First-principles data

1. a-InGaZnO4, O atom (of a hydroxyl; neighbours Ga at 1.96 Å (which has 4 O), Zn at 2.03 Å (4 O), In at 2.48 Å (5 O); H at 0.983 Å; 0.98 Å from the defect) at interstitial H (charge -1; as a hydroxyl; nearest metals Zn at 2.3 Å, Ga at 2.4 Å, Zn at 2.6 Å, Ga at 2.7 Å and Zn at 2.7 Å): HSE06 on r²SCAN geometries (remark: such values missed their lab check; a learned potential made the glass; the structure isn't a minimum in HSE06; it may ionize in a larger cell; metals trap two of the electrons, and in HSE06 such forms are almost never as stable as charge +1; includes a lasting rearrangement of the glass) C_Q (e²qQ/h) of ¹⁷O -5.14 MHz, ηQ 0.33